Computed values

1. Sr2FeSnO6 (Fm-3m): r²SCAN+U Fe 3d orbital occupancy per atom 5.6, centre of gravity of the occupied Fe 3d states with respect to the Fermi energy -5.97 eV, Sn 5s orbital occupancy per atom 0.6, centre of gravity of the occupied Sn 5s states with respect to the Fermi energy -7.29 eV, Sn 5p orbital occupancy per atom 0.9, centre of gravity of the occupied Sn 5p states with respect to the Fermi energy -4.42 eV
2. YCoGa4 intermetallic (#63): r²SCAN Ga 4p orbital occupancy per atom 2.1, centre of gravity of the occupied Ga 4p states with respect to the Fermi energy -3.60 eV
3. actinium rhodium iodide (Ac2Rh2I) (#187): r²SCAN+rVV10 I 5p orbital occupancy per atom 5.2, centre of gravity of the occupied I 5p states with respect to the Fermi energy -5.09 eV
4. Sr2HgBi2 intermetallic (#36): r²SCAN+rVV10 Hg 5d orbital occupancy per atom 9.9, centre of gravity of the occupied Hg 5d states with respect to the Fermi energy -7.53 eV, Bi 6s orbital occupancy per atom 1.8, centre of gravity of the occupied Bi 6s states with respect to the Fermi energy -10.84 eV, Bi 6p orbital occupancy per atom 4.6, centre of gravity of the occupied Bi 6p states with respect to the Fermi energy -1.87 eV
5. C16H14N4NiO6S4 (#2): r²SCAN+rVV10 N 2p orbital occupancy per atom 3.0, mean energy of the filled nitrogen 2p states measured from the valence band edge -6.02 eV, H 1s orbital occupancy per atom 0.6, mean energy of the filled hydrogen 1s states measured from the valence band edge -7.31 eV, S 3p orbital occupancy per atom 4.3, mean energy of the filled sulfur 3p states measured from the valence band edge -2.95 eV
6. CdPS4Tl (#11): r²SCAN+rVV10 S 3p orbital occupancy per atom 4.7, mean energy of the filled sulfur 3p states measured from the valence band edge -2.33 eV
7. manganese vanadium telluride (Mn2V3Te8) (#12): r²SCAN+rVV10 Mn 3d orbital occupancy per atom 5.5, centre of gravity of the occupied Mn 3d states with respect to the Fermi energy -3.46 eV, V 3d orbital occupancy per atom 3.8, centre of gravity of the occupied V 3d states with respect to the Fermi energy -1.54 eV, Te 5s orbital occupancy per atom 1.8, centre of gravity of the occupied Te 5s states with respect to the Fermi energy -11.19 eV
8. sodium lithium indium iodide (Na2LiInI6) (#146): r²SCAN+rVV10 In 5s orbital occupancy per atom 1.0, mean energy of the filled indium 5s states measured from the valence band edge -5.13 eV, In 5p orbital occupancy per atom 1.7, I 5p orbital occupancy per atom 5.4, mean energy of the filled iodine 5p states measured from the valence band edge -1.11 eV
9. C18H20CuN2O4 (#2): r²SCAN+rVV10 N 2p orbital occupancy per atom 3.3, mean energy of the filled nitrogen 2p states measured from the valence band edge -6.05 eV, H 1s orbital occupancy per atom 0.6, mean energy of the filled hydrogen 1s states measured from the valence band edge -5.85 eV, Cu 3d orbital occupancy per atom 9.3, mean energy of the filled copper 3d states measured from the valence band edge -2.81 eV
10. C7H7NO2S (#14): r²SCAN+rVV10 N 2p orbital occupancy per atom 1.9, mean energy of the filled nitrogen 2p states measured from the valence band edge -7.77 eV, S 3p orbital occupancy per atom 3.7, mean energy of the filled sulfur 3p states measured from the valence band edge -3.32 eV
11. ordered RaSe0.8S0.2 (#71): r²SCAN+rVV10 Se 4p orbital occupancy per atom 5.5, mean energy of the filled selenium 4p states measured from the valence band edge -0.67 eV, S 3p orbital occupancy per atom 5.5, mean energy of the filled sulfur 3p states measured from the valence band edge -0.78 eV
12. ordered Rb0.5Na0.5Li3SiO4 (#12): r²SCAN Rb 4p orbital occupancy per atom 5.9, mean energy of the filled rubidium 4p states measured from the valence band edge -9.34 eV, Si 3p orbital occupancy per atom 0.9, mean energy of the filled silicon 3p states measured from the valence band edge -3.46 eV, O 2p orbital occupancy per atom 5.3, mean energy of the filled oxygen 2p states measured from the valence band edge -1.85 eV